Calculated properties

Calculations on double perovskite Ba<sub>2</sub>NiMoO<sub>6</sub> in #225 with r2SCAN+rVV10 yield an E<sub>form</sub> of -2.59 eV atom⁻¹. Calculations on Ba<sub>2</sub>YWO<sub>6</sub> in #225 with DFT (r2SCAN) (remark: the magnetic order is undecided) yield a maximum local moment m<sub>max</sub> of 0.25 Bohr magnetons, a magnetization of 0.00 T, a magnitude of the spin polarization at the Fermi level of 0.0 % and an E(lowest non-FM order) − E(FM) of -14 meV per magnetic atom. Calculations on Ta<sub>3</sub>ReB<sub>4</sub> in #71 with DFT (PBE) yield a bulk modulus B of 270 GPa. With HSE06+D3, we obtain for Mg(PO<sub>2</sub>F<sub>2</sub>)<sub>2</sub>·2H<sub>2</sub>O in #2 a calculated bandgap of 7.52 eV.